DFT results

Calculations on CaNiRh2Ga4 (R-3m) with r²SCAN yield a reflectance at 450 nm of 44 %, a reflectance at 550 nm of 52 %, a reflectance at 633 nm of 63 % and a reflectance at 650 nm of 63 %.